Computed values

compound & functional & remark & bond strength (BDE, 0 K) [eV] \\
\hline
splitting of a free SiHI molecule into neutral SiI and H fragments & B2GP-PLYP-D3(BJ)//ωB97X-D3(BJ) & not checked against measurements & 2.95 \\